We ran HSE06 on CsLu2F7 [Cmmm] and found that its calculated energy gap is 8.8 eV.
We ran r²SCAN shifted to the HSE06 gap on monoclinic Pb$_{2}$CdMgRb$_{4}$ [C2/m, no. 12] and found that its long-wavelength index of refraction is 3.56, its ion-clamped dielectric constant is 12.7, its RI at 589 nm is 2.63, its long-wavelength birefringence is 0.855, its Δn(589 nm) is 1.345 and its photon energy at which the direct absorption coefficient reaches 1 μm⁻¹ is 0.66 eV.
When C19H15N3O2 [P-1] is calculated with r²SCAN+rVV10 shifted to the HSE06 gap, the calculated absorption edge offset above E$_{g}$ is 0.06 eV, the photon energy at which the direct absorption coefficient reaches 10 μm⁻¹ is 2.71 eV, the 589 nm absorption coefficient due to k-conserving transitions is 0.00 per μm and the ideal PCE at 0.5 μm absorber thickness (direct transitions only) is 6.9 %.
When tetragonal Ga$_{2}$ZnRhCa [I-4m2, no. 119] is calculated with r2SCAN, the formation energy is -0.5 eV atom⁻¹.
When triclinic Cu$_{2}$PO$_{4}$ [P-1, no. 2] is calculated with r2SCAN, the copper 3d density of states at the Fermi energy per eV per copper atom is 0.47, the phosphorus 3p density of states at the Fermi energy per eV per phosphorus atom is 0.010 and the oxygen 2p density of states at the Fermi energy per eV per oxygen atom is 0.051.
When tetragonal Co$_{4}$ZrSi$_{2}$ [P4$_{2}$/mnm, no. 136] is calculated with r2SCAN, the magnetic moment at the Zr site is 0.05 μB and the magnetic moment at the Co site is 1.55 μB.
When monoclinic TaTlS$_{4}$ [C2/c, no. 15] is calculated with r²SCAN+rVV10, the shortest S–S bond length is 2.07 Å, the d$_{NN}$(Ta–S) is 2.41 Å and the d$_{NN}$(Tl–S) is 3.16 Å.
We ran r²SCAN+U on triclinic Na$_{3}$VS$_{3}$O$_{12}$ [P-1, no. 2] and found that its elastic stiffness constant C$_{11}$ is 57.7 GPa, its elastic stiffness constant C$_{12}$ is 28.8 GPa, its elastic stiffness constant C$_{13}$ is 29.5 GPa, its elastic stiffness constant C$_{22}$ is 70.2 GPa, its elastic stiffness constant C$_{23}$ is 36.8 GPa and its elastic stiffness constant C$_{33}$ is 83.0 GPa.
We ran r2SCAN on hexagonal Ni$_{2}$FeY [P6$_{3}$/mmc, no. 194] and found that its average Bader volume per Y atom is 15.7 Å³, its average Bader volume per Fe atom is 15.4 Å³ and its average Bader volume per Ni atom is 16.9 Å³.
When Ti2RuS4 [C2/m] is calculated with r2SCAN, the volume-specific absorption cross-section σ$_{abs}$/V of a small sphere in H₂O (400–700 nm) is 18 μm²/μm³ and the volume-specific absorption cross-section σ$_{abs}$/V of a small sphere in H₂O (700–1350 nm) is 8.2 μm²/μm³.
When orthorhombic SnAuMg$_{4}$ [Pnma, no. 62] is calculated with r2SCAN, the mean atomic volume is 21 Å³ per atom.
When triclinic MnCoKCl$_{6}$ [P1, no. 1] is calculated with r²SCAN+U+rVV10, the magnetic moment is 0.0 μB/atom.
We ran r²SCAN+rVV10 on triclinic Co(CH$_{4}$N$_{2}$S)$_{2}$(SCN)$_{2}$ [P-1, no. 2] and found that its ratio of bulk modulus to shear modulus is 1.91, its speed of longitudinal sound waves is 4.40 km/s, its shear sound velocity is 2.44 km/s, its mean sound velocity v$_{m}$ is 2.72 km/s, its T$_{Debye}$ is 356 K and its minimum lattice thermal conductivity is 1.0 W m-1 K-1.
We ran r²SCAN shifted to the HSE06 gap on Ba2YInO5 [Cmc21] and found that its refractive index n$_{a}$ at 589 nm is 2.01, its n$_{b}$(589 nm) is 2.02 and its n (E ∥ c, λ = 589 nm) is 1.97.
We ran r²SCAN+rVV10 on Rb2TlTeSe [P21/m] and found that its visible transmittance T$_{vis}$ at a film thickness of 10 nm is 78 %, its width of the photon-energy range with hyperbolic dispersion is 1.36 eV and its average interband ε₂ between 800 and 2500 nm is 0.52.
When monoclinic Cr$_{5}$InS$_{8}$ [C2/m, no. 12] is calculated with r2SCAN, the elastic stiffness constant C$_{11}$ is 106 GPa, the elastic stiffness constant C$_{12}$ is 30.7 GPa, the elastic stiffness constant C$_{13}$ is 38.6 GPa, the elastic stiffness constant C$_{22}$ is 153 GPa, the elastic stiffness constant C$_{23}$ is 37.1 GPa and the elastic stiffness constant C$_{33}$ is 103 GPa.
We ran r²SCAN+rVV10 on hexagonal Cr$_{2}$N$_{9}$H$_{24}$I$_{3}$ [P6$_{3}$/mmc, no. 194] and found that its mean net atomic charge of Cr from Bader analysis is 1.73 e, its mean net atomic charge of N from Bader analysis is -1.22 e, its mean net atomic charge of H from Bader analysis is 0.41 e and its mean net atomic charge of I from Bader analysis is -0.72 e.
When cubic ZnNi$_{4}$Zr [F-43m, no. 216] is calculated with r2SCAN, the unscreened plasma energy of the conduction electrons is 2.97 eV, the lowest bulk plasmon energy is 14.85 eV, the −ε$_{1}$/ε$_{2}$ at 633 nm is 0.43, the solar energy absorption of an opaque layer is 37 %, the visible transmittance T$_{vis}$ at a film thickness of 10 nm is 29 % and the average interband ε₂ between 800 and 2500 nm is 62.
When monoclinic HfPb$_{3}$Li$_{2}$S$_{6}$ [C2/m, no. 12] is calculated with r²SCAN shifted to the HSE06 gap with spin–orbit coupling, the n$_{b}$(589 nm) is 3.28, the refractive index n$_{a}$ at 589 nm is 3.29 and the refractive index along c* at a wavelength of 589 nm is 3.73.
We ran r2SCAN on orthorhombic Zn$_{3}$Au$_{2}$Cu [Cmmm, no. 65] and found that its formation energy is -0.2 eV atom⁻¹.
When orthorhombic Ga$_{2}$Au$_{3}$La$_{2}$ [Cmcm, no. 63] is calculated with r2SCAN, the real part of the dielectric constant at a wavelength of 633 nm is -3.3 and the imaginary part of the dielectric constant at a wavelength of 633 nm is 20.
We ran r2SCAN on monoclinic NiCo$_{2}$Zr$_{2}$ [C2/c, no. 15] and found that its principal EFG component V$_{zz}$ at the Zr site is 3.51 ×10²¹ V/m², its zirconium electric field gradient (EFG) asymmetry parameter is 0.57, its unsigned quadrupole coupling constant (QCC) of Zr is 15.0 MHz, its highest zero-field quadrupole resonance frequency of the Zr nuclei is 4.25 MHz, its principal EFG component V$_{zz}$ at the Co site is -1.78 ×10²¹ V/m² and its cobalt electric field gradient (EFG) asymmetry parameter is 0.48.
We ran r²SCAN+rVV10 on C11H16Cl3N3OV [P21] and found that its saturation magnetization is 0.032 T.
We ran r²SCAN+U on CoF3 [P4/mbm] and found that its band-gap shift per unit pressure is 10.2 meV/GPa, its calculated derivative of the band gap with respect to ln V is -1.11 eV, its calculated V(∂E$_{g}$^dir/∂V) is -0.94 eV, its logarithmic volume derivative of the magnetic moment is 0.14 and its bulk modulus (K) is 109 GPa.